Calculated properties

amorphous SiO2 with 4.1 OH per nm², reaction O-H* + AlMe2(OiPr) → O-AlMe2* + iPrOH (AlMe2(OiPr) = isopropoxodimethylaluminium) at a full inhibitor layer of acetic acid (bound by AcOH + OH* → C2H3O2* + H2O; 3.4 per nm²), 1.45 nm² cell, gas at 10 Pa | transition-state theory on rev-vdW-DF2//r2SCAN+rVV10 (remark: not checked against measurements; one patch of a glass that a learned potential made; the slab has a lower form; with estimated vibrations) | log10 of the site-normalized net reaction rate in s⁻¹ at 150 °C, with competing channels neglected -0.2 | log10 of the site-normalized net reaction rate in s⁻¹ at 250 °C, with competing channels neglected -0.9 | log10 of the site-normalized net reaction rate in s⁻¹ at 350 °C, with competing channels neglected -1.3
extra Al atom in amorphous fluorosilicate glass (SiOF) with 7% F, charge state +2, E_F at midgap, averaged over the lowest-energy site of each cell | r2SCAN+rVV10 on r2SCAN geometries (remark: not checked against measurements; the glass is a bond-switching model) | dissolution energy relative to bulk Al 2.97 eV | solution energy relative to an isolated Al atom -0.77 eV
tetragonal (P42/nmc) Hf0.5Zr0.5O2 with Sn on 6.25% of the cation sites, clamped to the polar phase's (001) plane at -2% biaxial strain, in its own lowest orientation, one quasi-random Hf15Zr15Sn2O64 cell | r2SCAN (remark: not checked against measurements; the tetragonal cell is distorted, and is tetragonal only on average) | average ion-clamped dielectric constant ε_∞ 4.81
hydroxyl-terminated α-Al2O3(0001) at a bridging OH coverage of 15.3 nm⁻², Cl atom (in Cl2HHfO; bonded to Hf; accepting an H bond from O; Cl-Hf 2.46 Å) of the adsorbed product of the step O-HfCl3* + H2O → O-HfCl2(OH)* + HCl (earlier: HfCl4 binds at O-H and loses Cl as HCl), θ = 0.73 nm⁻² | HSE06 ΔSCF on r2SCAN+rVV10 geometries (remark: not checked against measurements; the product may have lower forms) | Cl 2p3/2 core-level shift with respect to Hf-bound Cl in gaseous HfCl4 -3.60 eV
gas-phase dissociative ionization e⁻ + IrCp(CO)(PF3) → IrCp(CO) + PF3⁺ + 2 e⁻ | PBE0-D3(BJ)//ωB97X-D3(BJ) (remark: not checked against measurements; a ground state's spin is unsure) | reaction threshold energy from thermochemistry at 0 K 14.22 eV
surface step CH3CH2OH* + Cl* → CH3CH2O* + HCl* on the (111) face of iridium | r2SCAN+rVV10//rev-vdW-DF2 (remark: not checked against measurements) | energy of reaction with all species adsorbed separately 1.38 eV
clean (100)-oriented TiN surface, RuO4 adsorbed on a full inhibitor layer of butylamine (bound by BuNH2 → C4H10N* + ½ H2; 5.6 per nm²), less one molecule per cell,, 1.78 nm² supercell | transition-state theory on rev-vdW-DF2//r2SCAN+rVV10 (remark: not checked against measurements; the adsorbed precursor has a lower state, perhaps behind a barrier; with estimated vibrations) | Arrhenius activation energy of molecular desorption at 250 °C 2.60 eV | log10 of the first-order rate constant for molecular desorption in s⁻¹ at 150 °C -13.3 | log10 of the first-order rate constant for molecular desorption in s⁻¹ at 250 °C -7.3 | log10 of the first-order rate constant for molecular desorption in s⁻¹ at 350 °C -3.3
Ga-N hydrolysis step in acidic wet etching of GaN (modeled by the Ga(OH)2(H2O)-NHGa(OH)2(H2O) cluster) with aqueous H3O⁺, reactants plus 3 explicit H2O, etchant conc. 1 M, hydrolysis route | ωB97M-V/SMD//B3LYP-D4 (remark: this method missed its lab check; the metal has fewer neighbors than in many solids, so may react far more easily than its film; the metal may hold too few waters; ωB97M-V's barriers on metals are below measured ones; forms with a further bridge, which can be much lower, were left out) | Gibbs free energy barrier at 25 °C (largest rise from the reactants or any preceding minimum) 64.8 kJ mol⁻¹ | per-bond log10 TST rate (rate in s⁻¹) for 1 M etchant at T = 25 °C 1.4